DFT results

When Ag2CrIO6 (space group R3, no. 146) is calculated with DFT (r2SCAN), the volumetric mass density is 6.28 g cm⁻³, the decomposition energy (negative if stable) is 90 meV/atom and the cohesive energy per atom is 3.57 eV atom⁻¹.
We ran r2SCAN+U on Cu3Co2GaO6 (space group P6_3/mcm, no. 193) and found that its K_0 is 190 GPa.
We ran G₀W₀@r2SCAN on AlP (space group P6_3mc, no. 186) and found that its computed lowest direct energy gap at the G0W0 level including spin–orbit interaction is 3.80 eV and its computed offset of the smallest direct gap above the band gap in G0W0 with SOC is 0.82 eV.
We ran r2SCAN with spin-orbit coupling on Al2BiP (space group I-42d, no. 122) and found that its spin-orbit split-off energy Δ_SO (r2SCAN) is 1.181 eV, its VBM spin splitting (r2SCAN) is 5 meV, its VBM k-linear spin-splitting strength (r2SCAN+SOC) is 0.21 eV Å, its proportion of Rashba-type spin texture at the VB edge calculated with r²SCAN is 0.00 % and its single-axis spin fraction at the valence band edge in r²SCAN is 50 %.
When Cs2Cl (space group P-3m1, no. 164) (spin-orbit: if heavy) is calculated with DFT (r2SCAN), the r2SCAN resistivity of a square wire of width 8 nm at 300 K, including any spin-orbit correction is 37.8 μΩ cm.
We ran r2SCAN with the gap of HSE06, with independent particles on LaMg3Sb5Se6S6 (space group Cm, no. 8) and found that its largest principal refractive index at 1310 nm is 2.95.
When Ag4CuI5 (space group C2/m, no. 12) is calculated with r2SCAN+rVV10, the vdW-corrected r2SCAN ω_min over optical modes at Γ and cell-doubling modes is 14 cm⁻¹.
We ran r2SCAN, of the electrons alone, at long wavelengths on LiWSbO6 (space group R3) and found that its birefringence δ is 0.037 and its optical refractive index is 2.194.